First-principles data

Crystal, Space group, Functional, Remark, Result
MgCu2Te2, R-3m, HSE, -, theoretical smallest valence-to-conduction band gap at the same k-point 1.545 eV
Ta2Nb2Co4SiGe3, I-42m, WC, doubtful: it includes the strain energy of another functional's geometry, formation energy -0.60 eV/atom
CaAg₂Si₂, "I4/mmm, tetragonal", GGA-PBEsol, -, electrical resistivity at 300 K 8.3 uOhm cm
Na2TaBiO6, R3, SevenNet-l3i5+D3(BJ) (machine-learned potential), -, VRH shear modulus G 53.90 GPa; Young's modulus (Voigt–Reuss–Hill average) 142.3 GPa; second-order elastic constant C11 233.2 GPa; second-order elastic constant C12 87.08 GPa; second-order elastic constant C13 94.19 GPa; second-order elastic constant C33 177.6 GPa